- tetragonal BaAgSeF (P4/nmm): DFT-HSE06 magnetization M 0.00 μ_B/atom
- SnF2 (P41): HSE06+D3 magnetization M 0.00 μ_B/atom
- CsAuS3 (P21/c): DFT-PBEsol heat of formation -0.47 eV per atom
- beta-ReO2: DFT-PBEsol εp of occupied O states -5.95 eV
- orthorhombic EuOsB4 (Cmmm): DFT-r2SCAN V/N 10.5 Å³/atom
- rhombohedral Ni2(BO3)(BrO3) (R3): r²SCAN+U maximum magnetic moment on an individual atom 1.71 Bohr magnetons, magnetization 0.00 T, E(lowest non-FM order) − E(FM) -16 meV per magnetic atom
- trigonal La2Co3O9 (P-3m1): DFT-r2SCAN rigidity modulus 71 GPa, elastic modulus (E) 187 GPa
- tetragonal NaBiTi2O6 (I4mm): DFT-r2SCAN V/N 12.6 Å³/atom
- orthorhombic Tl2VI4 (Pbam): DFT-PBE maximum magnetic moment on an individual atom 2.63 Bohr magnetons, magnetization 0.12 T, E(lowest non-FM order) − E(FM) 0.0 meV per magnetic atom
- V6IrSi (Pm-3): DFT-r2SCAN heat of formation -0.52 eV per atom
- Nb3Co2Ni4Ga3 (P-3m1), no spin: DFT-PBE bulk modulus B0 188 GPa
- LiHgVO4 (Imma): DFT-r2SCAN heat of formation -1.90 eV per atom